Computed values

Compound  Space group  System  Theory  Electron affinity [eV]
Rb2NaRhBr6  -  (10-10)-cut slab, about 13 Å thick (on the ordered crystal's own axes)  sX-LDA  3.6
(100) Mg2SnSiAs4 surface  #82  15.0 Å film  DFT (PBEsol)  4.0
(11-20) BeCd3S2Te2 surface  #160  8.4 Å film  HSE12  3.6
(010) ordered In0.25Al0.75Sb surface  #8  4.4 Å film  DFT (PBEsol)  3.8
(100) Mg3SSe2 surface  #71  5.7 Å film  DFT (PBEsol)  4.3
(010) Ga2Al2NP3 surface  #8  9.1 Å film  DFT-LDA  4.5
BaSrW2O8  I-4m2  (100) surface, 7.8 Å film  HSE06 hybrid DFT  2.0
(110) CrGeO4 surface  #109  4.4 Å film  HSE06 hybrid DFT  6.1